We ran r2SCAN on GeNaO5Sb in C2/c, monoclinic and found that its formation energy from the elements is -1.82 eV/atom.

We ran r2SCAN+U on NaFeCl4 in P212121 and found that its magnetic moment is 0.00 Bohr magnetons per atom.